Simulation summary

formula	space group	case	theory	remark	result
InLa₂Ge	No. 123	-	r2SCAN+D3(BJ)	-	average DOS within approximately ±0.2 eV of the Fermi level 0.627 states/eV per atom; mean Fermi speed 4.093 10⁵ m/s
Ga₅InP₃Sb₃	No. 156	(112̄0) in-plane biaxial strain of -3%	DFT-PBEsol	-	calculated bandgap 0.00 eV
PtPd₅Co₂	No. 139	-	DFT-PBEsol	-	calculated bandgap 0.00 eV
Ag2AsOF5	Imm2	-	r2SCAN+D3(BJ)	-	m_e* 0.54 m_0
InAlY₂O₆	No. 8	(100) in-plane biaxial strain of -2%	DFT-HSE06	-	longest O–neighbour distance in the first coordination sphere 2.329 Å; strain perpendicular to the (100) plane 1.973 %
YLaSbO₂	No. 107	-	vdW-DF2	-	E_f -2.96 eV/atom
CuCo₇	No. 225	-	DFT-r2SCAN	-	average DOS within approximately ±0.2 eV of the Fermi level 0.869 states/eV per atom; spin polarisation in the vicinity of the Fermi level -68.29 %; highest spin magnetic moment among all atomic sites 1.932 μ_B
LaNa₂KI₆	No. 146	-	DFT-r2SCAN	-	lowest zone-center optical phonon frequency (negative if imaginary) 31.20 cm-1; mean clamped-ion dielectric constant 3.229; zero-frequency electronic refractive index (directional average) 1.797; Δn (n_e − n_o) 0.000
Zn₂SrBaSiGe	No. 156	-	DFT-PBEsol	-	bulk modulus B_0 51 GPa
cubic Laves phase Cr₂Nb	-	+1.6% uniaxial deformation along [001]	PET-OMat-S (machine-learned potential)	without LO-TO splitting	top zone-centre optical mode 386 cm-1
PbHfGe₂O₈	No. 65	-	DFT-PBEsol	without LO-TO splitting	top zone-centre optical mode 776 cm-1
baddeleyite-type ScOF	-	-	DFT-HSE06	-	calculated minimum direct energy gap 6.587 eV
ZnSr₂BaTe₄	No. 10	-	MACE-MPA-0 (machine-learned potential)	-	lowest zone-center optical phonon frequency (negative if imaginary) -52.06 cm-1
Ga₂AgCuBr₈	No. 5	-	r2SCAN+D4	-	m_e* 0.42 m_0
GaFe₃	No. 71	-	PET-OMat-S (machine-learned potential)	without LO-TO splitting	top zone-centre optical mode 275 cm-1
CaC2-type BaO₂	-	(110) in-plane biaxial strain of -1.5%	PET-OMat-S (machine-learned potential)	-	total energy per atom referenced to zero strain 3.216 meV atom⁻¹; mean in-plane normal stress in the tension-positive convention -2.155 GPa